Calculated properties

With r2SCAN meta-GGA, we obtain for CaZnO2 (Pnma) a mean net atomic charge of Ca from Bader analysis of 1.56 e, a mean net atomic charge of Zn from Bader analysis of 1.23 e and a mean net atomic charge of O from Bader analysis of -1.39 e.

With r2SCAN meta-GGA, we obtain for Sr2YPd4Sn3 (P-4m2) a mean net atomic charge of Sr from Bader analysis of 1.40 e, a mean net atomic charge of Y from Bader analysis of 1.58 e, a mean net atomic charge of Pd from Bader analysis of -1.04 e and a mean net atomic charge of Sn from Bader analysis of -0.08 e.

With r2SCAN meta-GGA, we obtain for Cs4UO2(CO3)3 (C2/c) a mean net atomic charge of Cs from Bader analysis of 0.90 e, a mean net atomic charge of U from Bader analysis of 3.00 e, a mean net atomic charge of C from Bader analysis of 2.33 e and a mean net atomic charge of O from Bader analysis of -1.24 e.

Calculations on AgAuSe (P21) with r²SCAN+rVV10 yield a mean net atomic charge of Ag from Bader analysis of 0.32 e, a mean net atomic charge of Au from Bader analysis of -0.02 e and a mean net atomic charge of Se from Bader analysis of -0.30 e.

With r²SCAN+rVV10, we obtain for ZnGaAlTe2Se2 (P1) a mean net atomic charge of Zn from Bader analysis of 0.70 e, a mean net atomic charge of Ga from Bader analysis of 0.89 e, a mean net atomic charge of Al from Bader analysis of 2.11 e, a mean net atomic charge of Te from Bader analysis of -0.81 e and a mean net atomic charge of Se from Bader analysis of -1.04 e.

Calculations on Sc4AlGeN2 (P-6m2) with r2SCAN meta-GGA yield a mean net atomic charge of Sc from Bader analysis of 1.61 e, a mean net atomic charge of Al from Bader analysis of -1.20 e, a mean net atomic charge of Ge from Bader analysis of -1.25 e and a mean net atomic charge of N from Bader analysis of -1.99 e.

With r²SCAN+rVV10, we obtain for InSeCl (P21/c) a mean net atomic charge of In from Bader analysis of 1.36 e, a mean net atomic charge of Se from Bader analysis of -0.69 e and a mean net atomic charge of Cl from Bader analysis of -0.67 e.

With r2SCAN meta-GGA, we obtain for Pd2NiAl (I4/mmm) a mean net atomic charge of Pd from Bader analysis of -0.97 e, a mean net atomic charge of Ni from Bader analysis of 0.07 e and a mean net atomic charge of Al from Bader analysis of 1.87 e.

With r2SCAN meta-GGA, we obtain for Ni3PtCu3 (P63/m) a mean net atomic charge of Ni from Bader analysis of 0.15 e, a mean net atomic charge of Pt from Bader analysis of -0.69 e and a mean net atomic charge of Cu from Bader analysis of 0.08 e.

With r²SCAN+U, we obtain for Ag2NiF5 (Pbam) a mean net atomic charge of Ag from Bader analysis of 1.05 e, a mean net atomic charge of Ni from Bader analysis of 1.50 e and a mean net atomic charge of F from Bader analysis of -0.72 e.

With r²SCAN+rVV10, we obtain for La4BiSeS2 (P2/m) a mean net atomic charge of La from Bader analysis of 1.55 e, a mean net atomic charge of Bi from Bader analysis of -1.57 e, a mean net atomic charge of Se from Bader analysis of -1.45 e and a mean net atomic charge of S from Bader analysis of -1.59 e.

Calculations on La3YSb2 (Ibam) with r²SCAN+rVV10 yield a mean net atomic charge of La from Bader analysis of 1.06 e, a mean net atomic charge of Y from Bader analysis of 0.60 e and a mean net atomic charge of Sb from Bader analysis of -1.89 e.

Calculations on AgZnSn (I4/mmm) with r2SCAN meta-GGA yield a mean net atomic charge of Ag from Bader analysis of -0.24 e, a mean net atomic charge of Zn from Bader analysis of 0.15 e and a mean net atomic charge of Sn from Bader analysis of 0.08 e.

With r2SCAN meta-GGA, we obtain for LaMg2Au4Al (R-3m) a mean net atomic charge of La from Bader analysis of 1.67 e, a mean net atomic charge of Mg from Bader analysis of 1.57 e, a mean net atomic charge of Au from Bader analysis of -1.63 e and a mean net atomic charge of Al from Bader analysis of 1.68 e.

With r²SCAN+U, we obtain for BaMnSnF6 (P3) a mean net atomic charge of Ba from Bader analysis of 1.74 e, a mean net atomic charge of Mn from Bader analysis of 1.63 e, a mean net atomic charge of Sn from Bader analysis of 1.61 e and a mean net atomic charge of F from Bader analysis of -0.83 e.

Calculations on KNa2NpO4 (Fmmm) with r²SCAN+U yield a mean net atomic charge of K from Bader analysis of 0.80 e, a mean net atomic charge of Na from Bader analysis of 0.87 e, a mean net atomic charge of Np from Bader analysis of 2.59 e and a mean net atomic charge of O from Bader analysis of -1.28 e.

Calculations on MnAl2Te4 (Pnma) with r²SCAN+rVV10 yield a mean net atomic charge of Mn from Bader analysis of 1.03 e, a mean net atomic charge of Al from Bader analysis of 1.96 e and a mean net atomic charge of Te from Bader analysis of -1.23 e.

With r2SCAN meta-GGA, we obtain for BiRuO4 (C2/c) a mean net atomic charge of Bi from Bader analysis of 2.00 e, a mean net atomic charge of Ru from Bader analysis of 2.16 e and a mean net atomic charge of O from Bader analysis of -1.04 e.

With r2SCAN meta-GGA, we obtain for Al2SiO (I-42d) a mean net atomic charge of Al from Bader analysis of 2.11 e, a mean net atomic charge of Si from Bader analysis of -2.30 e and a mean net atomic charge of O from Bader analysis of -1.92 e.

Calculations on HfCoAl (P-62m) with r2SCAN meta-GGA yield a mean net atomic charge of Hf from Bader analysis of 1.42 e, a mean net atomic charge of Co from Bader analysis of -2.46 e and a mean net atomic charge of Al from Bader analysis of 1.04 e.

Calculations on Pb2Sb2S5 (Pnma) with r²SCAN+rVV10 yield a mean net atomic charge of Pb from Bader analysis of 1.09 e, a mean net atomic charge of Sb from Bader analysis of 1.23 e and a mean net atomic charge of S from Bader analysis of -0.93 e.

Calculations on Pt5CuSi (P4/mmm) with r2SCAN meta-GGA yield a mean net atomic charge of Pt from Bader analysis of -0.44 e, a mean net atomic charge of Cu from Bader analysis of 0.52 e and a mean net atomic charge of Si from Bader analysis of 1.70 e.

Calculations on HfRuGa (P-62m) with r2SCAN meta-GGA yield a mean net atomic charge of Hf from Bader analysis of 1.63 e, a mean net atomic charge of Ru from Bader analysis of -1.06 e and a mean net atomic charge of Ga from Bader analysis of -0.58 e.

Calculations on MgCu4Sb2 (P42/mnm) with r2SCAN meta-GGA yield a mean net atomic charge of Mg from Bader analysis of 1.60 e, a mean net atomic charge of Cu from Bader analysis of -0.08 e and a mean net atomic charge of Sb from Bader analysis of -0.63 e.

With r2SCAN meta-GGA, we obtain for MgZr2Se4 (P2/m) a mean net atomic charge of Mg from Bader analysis of 1.68 e, a mean net atomic charge of Zr from Bader analysis of 1.80 e and a mean net atomic charge of Se from Bader analysis of -1.32 e.

With r2SCAN meta-GGA, we obtain for Bi2O2Te (I4/mmm) a mean net atomic charge of Bi from Bader analysis of 1.69 e, a mean net atomic charge of O from Bader analysis of -1.24 e and a mean net atomic charge of Te from Bader analysis of -0.90 e.

Calculations on GaNb4Te6Se2 (Imm2) with r²SCAN+rVV10 yield a mean net atomic charge of Ga from Bader analysis of 0.67 e, a mean net atomic charge of Nb from Bader analysis of 1.22 e, a mean net atomic charge of Te from Bader analysis of -0.64 e and a mean net atomic charge of Se from Bader analysis of -0.85 e.

With r2SCAN meta-GGA, we obtain for Co6Ni5Ir (Cmmm) a mean net atomic charge of Co from Bader analysis of 0.21 e, a mean net atomic charge of Ni from Bader analysis of -0.11 e and a mean net atomic charge of Ir from Bader analysis of -0.72 e.

With r2SCAN meta-GGA, we obtain for RhCu (P4/nmm) a mean net atomic charge of Rh from Bader analysis of -0.09 e and a mean net atomic charge of Cu from Bader analysis of 0.09 e.

Calculations on HfTaNi6 (P-6m2) with r2SCAN meta-GGA yield a mean net atomic charge of Hf from Bader analysis of 1.65 e, a mean net atomic charge of Ta from Bader analysis of 1.36 e and a mean net atomic charge of Ni from Bader analysis of -0.50 e.

With r²SCAN+rVV10, we obtain for C5H2Cl2N4 (P212121) a mean net atomic charge of C from Bader analysis of 0.97 e, a mean net atomic charge of H from Bader analysis of 0.36 e, a mean net atomic charge of N from Bader analysis of -1.29 e and a mean net atomic charge of Cl from Bader analysis of -0.19 e.

With r²SCAN+rVV10, we obtain for C28H28O2P2 (P-1) a mean net atomic charge of C from Bader analysis of -0.18 e, a mean net atomic charge of H from Bader analysis of 0.06 e, a mean net atomic charge of P from Bader analysis of 3.20 e and a mean net atomic charge of O from Bader analysis of -1.52 e.